Computed values

RPBE + transition-state theory with r2SCAN vibrations predicts that Ru2Al3 in I4/mmm (stoichiometric crystal) (remark: the same calculation in r2SCAN missed its lab check on diffusion in compounds; a lower path may exist; uses lower magnetic states in which it wasn't relaxed) has an Arrhenius activation energy of the c-axis mass-transport diffusion coefficient of Ru (not the tracer coefficient) at 300 °C of 5.53 eV, a lg D of Ru parallel to c at 100 °C, mass-transport diffusivity rather than tracer diffusivity, D in cm² s⁻¹ of -73.0, a lg D of Ru parallel to c at 300 °C, mass-transport diffusivity rather than tracer diffusivity, D in cm² s⁻¹ of -47.2 and a lg D of Ru parallel to c at 400 °C, mass-transport diffusivity rather than tracer diffusivity, D in cm² s⁻¹ of -40.0.
transition-state theory on r2SCAN+rVV10 gives the Ru monomer on Mo(110) with a quarter of the first-layer atoms replaced by Sn (remark: not checked against measurements; the added element's arrangement is assumed) a single-path hopping rate in the most favourable direction at 25 °C of 7.7e-10 s⁻¹, a single-path hopping rate in the most favourable direction at 100 °C of 1.4e-05 s⁻¹, a single-path hopping rate in the most favourable direction at 250 °C of 0.98 s⁻¹ and a single-path hopping rate in the most favourable direction at 400 °C of 470 s⁻¹.
r2SCAN+rVV10//rev-vdW-DF2 gives the elementary step SiH2I* + * → SiHI* + H* on NbSi2(10-12) with Si termination (remark: not checked against measurements; a bond is so stretched that an adsorbate may be little more than its pieces) an energy of reaction with all species adsorbed separately of -0.26 eV.
r2SCAN-D4//ωB97X-D3(BJ) predicts that gaseous WH2F3 (name: trifluorodihydridotungsten) (remark: not checked against measurements) has a vertical ionisation energy (VIE) of 8.73 eV, an adiabatic ionization energy (AIE) of 8.40 eV and an EA_v of 0.81 eV.
r2SCAN+rVV10 with HSE06 band edges gives a Be substitutional on W in 2H-WS2 in P6_3/mmc (chemical potentials referenced to the elemental phases) (remark: a lower state may be missing; not checked against measurements) a defect formation enthalpy with the Fermi energy at midgap of 4.15 eV and a ground-state defect charge for E_F − E_V = E_g/2 of -1 e.
rev-vdW-DF2//r2SCAN+rVV10 predicts that tetrakis(dimethylamido)hafnium adsorbed on a full inhibitor layer of trimethylamine (bound by NMe3 → C3H8N* + ½ H2; 3.2 per nm²) on Ru (0001), bare (surface cell area 1.57 nm²) (remark: not checked against measurements) has a molecular ΔE_ads (negative for binding) of -0.68 eV.
PBE0-D3(BJ) on r2SCAN+rVV10 geometries gives the reaction Si-O + H2 → Si-H + H-O of one molecule with one Si-O bond in PSG with a 1:8 P:Si atomic ratio (modeled as Si32P4O74) (a single typical 1.62 Å bond between the attacked Si (bound to 4 O) and the leaving O (bound to 2 Si, bond angle 148°)) (remark: barely checked against measurements; the glass is a bond-switching model; probably about 0.2 eV too low, to judge by coupled cluster on molecules) a saddle-point energy (isolated molecule + pristine glass taken as zero) of 2.72 eV and an activation energy E_a from the lowest-energy pre-reaction state at the bond of 2.65 eV.
DFT-PBEsol gives SrPt2 in Fd-3m (r2SCAN structure) a ρ₀λ product (constant mean free path approximation) of 12.1 ×10⁻¹⁶ Ω m².
DFT-r2SCAN predicts that an O interstitial in cubic BN (defect charge +1, spin magnetic moment 1 μ_B) has a nearest-neighbor O–N distance of 1.29 Å, an O–N stretching force constant for the nearest N atom of 52.1 eV/Å², an interatomic separation r(O-B) for the 2 B atoms closest to O of 1.49 Å and an O–B bond-stretching force constant (2 nearest B neighbours) of 9.2 eV/Å².
PBEsol + transition-state theory with r2SCAN vibrations gives Al3Ni5 in Cmmm (off-stoichiometric with 0.2 at% extra Al, axes chosen so that a < b) (remark: the same calculation in r2SCAN missed its lab check on diffusion in compounds; a lower path may exist) a -d ln D/d(1/k_BT) at 300 °C, D being the net-transport (not tracer) diffusivity of Al along a of 3.04 eV, a log₁₀ of the a-axis Al diffusivity for net mass transport (not the tracer diffusivity) in cm²/s at 100 °C of -44.2, a log₁₀ of the a-axis Al diffusivity for net mass transport (not the tracer diffusivity) in cm²/s at 300 °C of -29.9 and a log₁₀ of the a-axis Al diffusivity for net mass transport (not the tracer diffusivity) in cm²/s at 400 °C of -25.9.
DFT (LDA) predicts that t-Hf0.5Zr0.5O2:Sb (P42/nmc) with 12.5% Sb on the cation sublattice and 3.12% charge-compensating V_O on the O sublattice (cell and ions relaxed to zero stress, single Hf14Zr14Sb4O62 SQS cell) (remark: not checked against measurements; the tetragonal cell is distorted, and is tetragonal only on average) has an average high-frequency dielectric constant ε_∞ of 5.61.
rev-vdW-DF2//r2SCAN+rVV10 gives the reaction O-H* + Hf(MeCp)2Me(OMe) → O-Hf(MeCp)2Me* + MeOH (Hf(MeCp)2Me(OMe) = methoxo(methyl)bis(methylcyclopentadienyl)hafnium) at a full inhibitor layer of trimethoxy(propyl)silane (bound by Si(nPr)(OMe)3 + H* → SiC5H13O2* + CH4O; 2.8 per nm²) on amorphous SiO2 with 4.1 OH/nm² (surface cell area 1.45 nm²) (remark: not checked against measurements; from a constrained structure, not a true saddle; one patch of a glass that a learned potential made; the slab has a lower form) an E_TS − E(separated reactants) of 3.90 eV, a ΔE‡ (from the adsorbed state) of 4.56 eV and a transition-state destabilization by the inhibitor (positive if raised), inhibited minus uninhibited surface at their respective best sites of 4.63 eV.
HSE06 on r2SCAN geometries predicts that an O atom (bonded to 2 Ga and 1 Zn; 2.50 Å from the defect) at interstitial H (charge -1; as a hydroxyl; nearest metals Zn at 2.4 Å, Zn at 2.4 Å, Zn at 2.4 Å, Ga at 2.9 Å and Zn at 2.9 Å) in a-Ga-Zn-O (cation ratio Ga:Zn = 1:5) (remark: such values missed their lab check; a learned potential made the glass; metals trap two of the electrons, and in HSE06 such forms are almost never as stable as charge +1) has a ¹⁷O quadrupolar coupling constant C_Q of 5.29 MHz.
CCSD(T)//ωB97X-D3(BJ) gives the gas-phase dissociative ionization e⁻ + VCl → V⁺ + Cl + 2 e⁻ (remark: not checked against measurements) a 0 K thermochemical threshold energy of 11.00 eV.
DFT-r2SCAN gives a Ga atom (bonded to 4 O; 3.33 Å from the defect) at interstitial H (charge +1; as a hydroxyl; nearest metals Zn at 2.4 Å, Zn at 2.5 Å, In at 2.6 Å, In at 2.8 Å and Ga at 3.3 Å) in amorphous InGaZnO4 cooled from the melt at 3 K/ps (remark: such values missed their lab check; a learned potential made the glass) a C_Q (e²qQ/h) of ⁷¹Ga of 22.0 MHz and an asymmetry parameter η of the electric field gradient tensor of 0.31.
PBEsol + defect scattering theory predicts that N substituting for Mo in an off-center position in Mo3Si in Pm-3n (remark: not checked against measurements) has a residual resistivity per atomic percent in the dilute limit of 20.0 μΩ cm per at.%.